Simulation summary

DFT-LDA predicts that AlCuBeSe3 (space group Cm) has a computed band gap of 1.1 eV.
PET-OMat-S (machine-learned potential) predicts that La2Rh2AlSi (space group P4mm) has a shear modulus (Hill average) of 27.23 GPa, a Young's modulus (Hill average) of 71.09 GPa, an elastic constant C11 of 127.9 GPa, an elastic constant C12 of 56.41 GPa, an elastic constant C13 of 39.14 GPa and an elastic constant C33 of 64.63 GPa.
DFT (PBEsol) gives Li2InAlSe4 (space group I-4) a lowest optical phonon at the zone centre (negative if imaginary) of 63.88 cm⁻¹, a mean electronic relative permittivity of 5.607, a long-wavelength refractive index (mean over directions) of 2.368 and a birefringence (extraordinary less ordinary index) of 0.072.
r2SCAN meta-GGA gives TiSiS4 (space group I41/amd) (remark: doubtful) a mean electron mass of 1.58 electron masses.
DFT (PBEsol) predicts that BaAgAs (space group P-6m2) (remark: without LO-TO splitting) has a top optical phonon of 173 cm⁻¹.
DFT (PBEsol) gives iron monoboride (space group Cmcm) (+1.2% biaxial strain in the (001) plane) (remark: without LO-TO splitting) a top optical phonon of 760 cm⁻¹.
GAM predicts that ZrHfY2Sb2 (space group Immm) has a density of states within about 0.4 eV of the Fermi level of 0.905 states/eV per atom and an energy of mixing from YZrSb and YHfSb in the I4/mmm structure of -1.682 meV/atom.
SevenNet-l3i5 (machine-learned potential) predicts that BaLaZn2Si2 (space group P-3m1) (-2% biaxial strain in the (0001) plane) has a lowest optical phonon at the zone centre (negative if imaginary) of 56.99 cm⁻¹.
DFT (PBEsol) gives Y2Se2Te (space group Immm) a bulk modulus of 41 GPa.
HSE12s gives Cu2Nb3 (space group I4/mmm) a density of states within about 0.2 eV of the Fermi level of 0.451 states/eV per atom.
PET-MAD-S 1.6 (machine-learned potential) gives L12 Ir3Ta (remark: without LO-TO splitting) a top optical phonon of 169 cm⁻¹.
r2SCAN meta-GGA gives Sr3SSe2 (space group Immm) a mean electronic relative permittivity of 4.554 and a long-wavelength refractive index (mean over directions) of 2.134.